wurtzite Ga0.75Sc0.25N with 2.08% Gd on the cation sublattice, stress-free, one quasi-random Ga35Sc12GdN48 cell, single domain by LDA (remark: the same calculation in r2SCAN+rVV10 missed its lab check) → piezoelectric strain constant d33 10.5 pm/V, piezoelectric strain constant d31 -4.2 pm/V, piezoelectric strain constant d15 -4.0 pm/V, effective piezoelectric coefficient d33,f of a clamped film along c 6.40 pm/V
polar orthorhombic (Pca21) ZrO2 with Ge on 9.38% of the cation sites, stress-free, one quasi-random Zr29Ge3O64 cell, single domain, axis 1 the long one and 3 along the polarization as counted from fluorite by r²SCAN (remark: not checked against measurements; the polar phase is strongly distorted; uncertain, as one strain is very soft) → piezoelectric strain constant d33 -5.0 pm/V, piezoelectric strain constant d31 -6.6 pm/V, piezoelectric strain constant d32 -3.6 pm/V, piezoelectric strain constant d15 -21.6 pm/V, piezoelectric strain constant d24 27.6 pm/V
wurtzite ZnO with 66.7% Mg on the cation sublattice, stress-free, one quasi-random Mg32Zn16O48 cell, single domain by r²SCAN+rVV10 (remark: this method missed its lab check) → piezoelectric strain constant d33 21.8 pm/V, piezoelectric strain constant d31 -9.2 pm/V, piezoelectric strain constant d15 -8.5 pm/V, effective piezoelectric coefficient d33,f of a clamped film along c 10.13 pm/V
polar orthorhombic (Pca21) HfO2 with W on 6.25% of the cation sites and compensating vacancies on 3.12% of the cation sites, stress-free, one quasi-random Hf29W2O64 cell, single domain, axis 1 the long one and 3 along the polarization as counted from fluorite by LDA (remark: not checked against measurements) → piezoelectric strain constant d33 -2.7 pm/V, piezoelectric strain constant d31 -2.3 pm/V, piezoelectric strain constant d32 -1.5 pm/V, piezoelectric strain constant d15 -1.8 pm/V, piezoelectric strain constant d24 6.8 pm/V, effective piezoelectric coefficient d33,f of a clamped film along c -3.96 pm/V
wurtzite Al0.67Sc0.33N with 16.7% In on the cation sublattice, stress-free, one quasi-random Al24Sc16In8N48 cell, single domain by LDA (remark: the same calculation in r2SCAN+rVV10 missed its lab check) → piezoelectric strain constant d33 25.8 pm/V, piezoelectric strain constant d31 -9.7 pm/V, piezoelectric strain constant d15 -3.5 pm/V, effective piezoelectric coefficient d33,f of a clamped film along c 12.63 pm/V
wz-Al0.67Sc0.33N:Zn,Hf with 2.08% Zn and 2.08% Hf as percentages of all cation sites, stress-free, one quasi-random Al30Sc16HfZnN48 cell, single domain by LDA (remark: the same calculation in r2SCAN+rVV10 missed its lab check) → piezoelectric strain constant d33 37.9 pm/V, piezoelectric strain constant d31 -13.3 pm/V, piezoelectric strain constant d15 -2.5 pm/V, effective piezoelectric coefficient d33,f of a clamped film along c 16.74 pm/V
wurtzite GaN with 25% Lu on the cation sublattice, stress-free, one quasi-random Ga36Lu12N48 cell, single domain by r²SCAN (remark: the same calculation in r2SCAN+rVV10 missed its lab check) → piezoelectric strain constant d33 9.0 pm/V, piezoelectric strain constant d31 -3.8 pm/V, piezoelectric strain constant d15 -3.5 pm/V, effective piezoelectric coefficient d33,f of a clamped film along c 5.60 pm/V
wurtzite GaN with 8.33% Er on the cation sublattice, stress-free, one quasi-random Ga44Er4N48 cell, single domain by LDA (remark: the same calculation in r2SCAN+rVV10 missed its lab check) → piezoelectric strain constant d33 4.8 pm/V, piezoelectric strain constant d31 -2.3 pm/V, piezoelectric strain constant d15 -3.7 pm/V, effective piezoelectric coefficient d33,f of a clamped film along c 3.28 pm/V
wz-GaN:Li,P with 4.17% Li and 4.17% P as percentages of all cation sites, stress-free, one quasi-random Ga44Li2P2N48 cell, single domain by r²SCAN+rVV10 (remark: this method missed its lab check) → piezoelectric strain constant d33 2.7 pm/V, piezoelectric strain constant d31 -1.4 pm/V, piezoelectric strain constant d15 -3.2 pm/V, effective piezoelectric coefficient d33,f of a clamped film along c 2.01 pm/V
polar orthorhombic (Pca21) HfO2 with Lu on 3.12% of the cation sites and Nb on 3.12% of the cation sites, stress-free, one quasi-random Hf30LuNbO64 cell, single domain, axis 1 the long one and 3 along the polarization as counted from fluorite by HSE (remark: not checked against measurements) → piezoelectric strain constant d33 -1.6 pm/V, piezoelectric strain constant d31 -4.5 pm/V, piezoelectric strain constant d32 -1.5 pm/V, piezoelectric strain constant d15 -3.7 pm/V, piezoelectric strain constant d24 5.8 pm/V, effective piezoelectric coefficient d33,f of a clamped film along c -3.21 pm/V
Gd,Ta-codoped polar orthorhombic Hf0.5Zr0.5O2 (Pca2₁) with 3.12% Gd and 3.12% Ta on the cation sites, stress-free, one quasi-random Hf15Zr15GdTaO64 cell, single domain, axis 1 the long one and 3 along the polarization as counted from fluorite by r²SCAN (remark: not checked against measurements) → piezoelectric strain constant d33 -1.9 pm/V, piezoelectric strain constant d31 -4.4 pm/V, piezoelectric strain constant d32 -2.1 pm/V, piezoelectric strain constant d15 -3.7 pm/V, piezoelectric strain constant d24 7.7 pm/V, effective piezoelectric coefficient d33,f of a clamped film along c -3.78 pm/V
wz-ZnO:Na,In with 8.33% Na and 8.33% In as percentages of all cation sites, stress-free, one quasi-random Zn40Na4In4O48 cell, single domain by GGA-PBEsol (remark: the same calculation in r2SCAN+rVV10 missed its lab check; the gap is narrow, which makes responses unsure) → piezoelectric strain constant d33 16.1 pm/V, piezoelectric strain constant d31 -7.6 pm/V, piezoelectric strain constant d15 -14.6 pm/V, effective piezoelectric coefficient d33,f of a clamped film along c 7.60 pm/V
wz-AlN:Li,P with 8.33% Li and 8.33% P as percentages of all cation sites, stress-free, one quasi-random Al40Li4P4N48 cell, single domain by LDA (remark: the same calculation in r2SCAN+rVV10 missed its lab check) → piezoelectric strain constant d33 7.5 pm/V, piezoelectric strain constant d31 -3.0 pm/V, piezoelectric strain constant d15 -3.1 pm/V, effective piezoelectric coefficient d33,f of a clamped film along c 5.30 pm/V
polar o-ZrO2 co-doped with cation-site Ta (12.5%) and anion-site N (6.25%), stress-free, one quasi-random Zr28Ta4O60N4 cell, single domain, axis 1 the long one and 3 along the polarization as counted from fluorite by r²SCAN+rVV10 (remark: not checked against measurements) → piezoelectric strain constant d33 -1.7 pm/V, piezoelectric strain constant d31 -3.7 pm/V, piezoelectric strain constant d32 -3.0 pm/V, piezoelectric strain constant d15 -4.0 pm/V, piezoelectric strain constant d24 9.2 pm/V, effective piezoelectric coefficient d33,f of a clamped film along c -3.74 pm/V
wz-AlN:Ga,La with 8.33% Ga and 8.33% La as percentages of all cation sites, stress-free, one quasi-random Al40Ga4La4N48 cell, single domain by r²SCAN (remark: the same calculation in r2SCAN+rVV10 missed its lab check) → piezoelectric strain constant d33 5.9 pm/V, piezoelectric strain constant d31 -2.5 pm/V, piezoelectric strain constant d15 -5.0 pm/V, effective piezoelectric coefficient d33,f of a clamped film along c 4.34 pm/V
wz-ZnO:Na,Y with 8.33% Na and 8.33% Y as percentages of all cation sites, stress-free, one quasi-random Zn40Na4Y4O48 cell, single domain by LDA (remark: the same calculation in r2SCAN+rVV10 missed its lab check) → piezoelectric strain constant d33 22.4 pm/V, piezoelectric strain constant d31 -10.5 pm/V, piezoelectric strain constant d15 -18.2 pm/V, effective piezoelectric coefficient d33,f of a clamped film along c 9.27 pm/V
polar orthorhombic (Pca21) ZrO2 with Sb on 18.8% of the cation sites and compensating vacancies on 4.69% of the O sites, stress-free, one quasi-random Zr26Sb6O61 cell, single domain, axis 1 the long one and 3 along the polarization as counted from fluorite by r²SCAN (remark: not checked against measurements; uncertain, as one strain is very soft) → piezoelectric strain constant d33 -0.8 pm/V, piezoelectric strain constant d31 -6.7 pm/V, piezoelectric strain constant d32 -2.6 pm/V, piezoelectric strain constant d15 -10.4 pm/V, piezoelectric strain constant d24 6.1 pm/V
polar o-HfO2 co-doped with cation-site Al (6.25%) and anion-site F (3.12%), stress-free, one quasi-random Hf30Al2O62F2 cell, single domain, axis 1 the long one and 3 along the polarization as counted from fluorite by r²SCAN (remark: not checked against measurements) → piezoelectric strain constant d33 -1.8 pm/V, piezoelectric strain constant d31 -7.0 pm/V, piezoelectric strain constant d32 -0.9 pm/V, piezoelectric strain constant d15 -9.8 pm/V, piezoelectric strain constant d24 8.3 pm/V, effective piezoelectric coefficient d33,f of a clamped film along c -3.68 pm/V
wurtzite Ga0.75Sc0.25N with In on 2.08% of the cation sites, stress-free, one quasi-random Ga35Sc12InN48 cell, single domain by GGA-PBEsol (remark: the same calculation in r2SCAN+rVV10 missed its lab check) → piezoelectric strain constant d33 9.2 pm/V, piezoelectric strain constant d31 -3.8 pm/V, piezoelectric strain constant d15 -3.7 pm/V, effective piezoelectric coefficient d33,f of a clamped film along c 5.77 pm/V
gallium-doped wurtzite ZnO (4.17% of the cation sites) with 2.08% compensating cation vacancies, stress-free, one quasi-random Zn45Ga2O48 cell, single domain by r²SCAN (remark: the same calculation in r2SCAN+rVV10 missed its lab check) → piezoelectric strain constant d33 12.4 pm/V, piezoelectric strain constant d31 -6.3 pm/V, piezoelectric strain constant d15 -12.8 pm/V, effective piezoelectric coefficient d33,f of a clamped film along c 6.00 pm/V
wurtzite GaN with Ca on 25% of the cation sites and Hf on 25% of the cation sites, stress-free, one quasi-random Ga24Ca12Hf12N48 cell, single domain by r²SCAN+rVV10 (remark: this method missed its lab check) → piezoelectric strain constant d33 27.3 pm/V, piezoelectric strain constant d31 -10.5 pm/V, piezoelectric strain constant d15 -4.1 pm/V, effective piezoelectric coefficient d33,f of a clamped film along c 12.56 pm/V
wurtzite-type AlN doped with silicon on 8.33% of the cation sites and carbon on 8.33% of the anion sites, stress-free, one quasi-random Al44Si4C4N44 cell, single domain by LDA (remark: the same calculation in r2SCAN+rVV10 missed its lab check) → piezoelectric strain constant d33 6.0 pm/V, piezoelectric strain constant d31 -2.5 pm/V, piezoelectric strain constant d15 -2.9 pm/V, effective piezoelectric coefficient d33,f of a clamped film along c 4.56 pm/V
Hf0.5Zr0.5O2 in the polar orthorhombic Pca2_1 structure with Y replacing 6.25% and Ga replacing 6.25% of the cations, charge-balanced by vacancies on 3.12% of the O sites, stress-free, one quasi-random Hf14Zr14Y2Ga2O62 cell, single domain, axis 1 the long one and 3 along the polarization as counted from fluorite by LDA (remark: not checked against measurements) → piezoelectric strain constant d33 -0.6 pm/V, piezoelectric strain constant d31 10.0 pm/V, piezoelectric strain constant d32 -10.1 pm/V, piezoelectric strain constant d15 4.6 pm/V, piezoelectric strain constant d24 12.1 pm/V, effective piezoelectric coefficient d33,f of a clamped film along c -1.40 pm/V
wz-AlN:Ca,Zr with 16.7% Ca and 16.7% Zr as percentages of all cation sites, stress-free, one quasi-random Al32Ca8Zr8N48 cell, single domain by HSE (remark: the same calculation in r2SCAN+rVV10 missed its lab check) → piezoelectric strain constant d33 13.7 pm/V, piezoelectric strain constant d31 -5.9 pm/V, piezoelectric strain constant d15 -3.8 pm/V, effective piezoelectric coefficient d33,f of a clamped film along c 7.51 pm/V
wurtzite GaN with 16.7% Gd on the cation sublattice, stress-free, one quasi-random Ga40Gd8N48 cell, single domain by r²SCAN (remark: the same calculation in r2SCAN+rVV10 missed its lab check) → piezoelectric strain constant d33 6.2 pm/V, piezoelectric strain constant d31 -2.9 pm/V, piezoelectric strain constant d15 -4.4 pm/V, effective piezoelectric coefficient d33,f of a clamped film along c 3.97 pm/V
Hf0.5Zr0.5O2 in the polar orthorhombic Pca2_1 structure with La replacing 3.12% and Ga replacing 3.12% of the cations, charge-balanced by vacancies on 1.56% of the O sites, stress-free, one quasi-random Hf15Zr15LaGaO63 cell, single domain, axis 1 the long one and 3 along the polarization as counted from fluorite by r²SCAN+rVV10 (remark: not checked against measurements) → piezoelectric strain constant d33 -3.3 pm/V, piezoelectric strain constant d31 -1.9 pm/V, piezoelectric strain constant d32 -3.2 pm/V, piezoelectric strain constant d15 -2.2 pm/V, piezoelectric strain constant d24 5.9 pm/V, effective piezoelectric coefficient d33,f of a clamped film along c -4.87 pm/V
Sc,Ta-codoped polar orthorhombic HfO2 (Pca2₁) with 12.5% Sc and 12.5% Ta on the cation sites, stress-free, one quasi-random Hf24Sc4Ta4O64 cell, single domain, axis 1 the long one and 3 along the polarization as counted from fluorite by HSE (remark: not checked against measurements) → piezoelectric strain constant d33 -1.6 pm/V, piezoelectric strain constant d31 -5.8 pm/V, piezoelectric strain constant d32 -1.5 pm/V, piezoelectric strain constant d15 -4.9 pm/V, piezoelectric strain constant d24 5.5 pm/V, effective piezoelectric coefficient d33,f of a clamped film along c -3.38 pm/V
wz-AlN with Y on 8.33% of all cation sites, ordered into alternate cation layers along c, stress-free, Al44Y4N48 cell, single domain by GGA-PBEsol (remark: the same calculation in r2SCAN+rVV10 missed its lab check) → piezoelectric strain constant d33 7.7 pm/V, piezoelectric strain constant d31 -3.2 pm/V, piezoelectric strain constant d15 -3.9 pm/V, effective piezoelectric coefficient d33,f of a clamped film along c 5.41 pm/V
Si-substituted Pca2₁ ZrO2, 6.25% of cation sites, stress-free, one quasi-random Zr30Si2O64 cell, single domain, axis 1 the long one and 3 along the polarization as counted from fluorite by r²SCAN+rVV10 (remark: not checked against measurements; uncertain, as one strain is very soft) → piezoelectric strain constant d33 -2.8 pm/V, piezoelectric strain constant d31 -4.0 pm/V, piezoelectric strain constant d32 -2.3 pm/V, piezoelectric strain constant d15 -8.7 pm/V, piezoelectric strain constant d24 11.1 pm/V
Al,W-codoped polar orthorhombic ZrO2 (Pca2₁) with 6.25% Al and 3.12% W on the cation sites, stress-free, one quasi-random Zr29Al2WO64 cell, single domain, axis 1 the long one and 3 along the polarization as counted from fluorite by GGA-PBEsol (remark: not checked against measurements; uncertain, as one strain is very soft) → piezoelectric strain constant d33 -3.9 pm/V, piezoelectric strain constant d31 -7.3 pm/V, piezoelectric strain constant d32 -3.5 pm/V, piezoelectric strain constant d15 -7.8 pm/V, piezoelectric strain constant d24 12.6 pm/V
Lu,Ta-codoped polar orthorhombic Hf0.5Zr0.5O2 (Pca2₁) with 6.25% Lu and 6.25% Ta on the cation sites, stress-free, one quasi-random Hf14Zr14Lu2Ta2O64 cell, single domain, axis 1 the long one and 3 along the polarization as counted from fluorite by r²SCAN (remark: not checked against measurements) → piezoelectric strain constant d33 -1.7 pm/V, piezoelectric strain constant d31 -4.2 pm/V, piezoelectric strain constant d32 -2.1 pm/V, piezoelectric strain constant d15 -3.6 pm/V, piezoelectric strain constant d24 7.7 pm/V, effective piezoelectric coefficient d33,f of a clamped film along c -3.54 pm/V
wurtzite AlN with Zn on 8.33% of the cation sites and Sn on 8.33% of the cation sites, stress-free, one quasi-random Al40Zn4Sn4N48 cell, single domain by LDA (remark: the same calculation in r2SCAN+rVV10 missed its lab check) → piezoelectric strain constant d33 6.7 pm/V, piezoelectric strain constant d31 -2.9 pm/V, piezoelectric strain constant d15 -4.0 pm/V, effective piezoelectric coefficient d33,f of a clamped film along c 4.87 pm/V